Measurements on Au (Fm-3m) find a mean surface energy of 1.39 J/m² (at melting point).
Task: estimate the PET-OMat-S (machine-learned potential) result for the (110) face-centered cubic Au surface (4.3 Å thick layer).
Answer: surface energy γ 0.9 J m⁻²

Task: estimate the PBE+D3(BJ) result for a 2D sheet of Si2CO2 [I-4m2, no. 119] (2-layer slab).
Answer: cleavage energy E_cl 0.4 J m⁻²

Q: What does PBEsol give for a neutral V_Cd center in HCdOCl [P63mc, no. 186] (pure-element reservoirs, 32-atom supercell)?
A: The ΔE_f is 5.8 eV.

Q: What does PBE give for the (100) SnNi2Sc2 surface [P4/mbm, no. 127] (10.7 Å thick layer)?
A: The average nearest-neighbor distance ⟨d_NN⟩ is 2.597 angstrom, the slab thickness d between the centres of the outermost atoms is 9.158 angstrom and the smallest interatomic separation is 2.481 angstrom.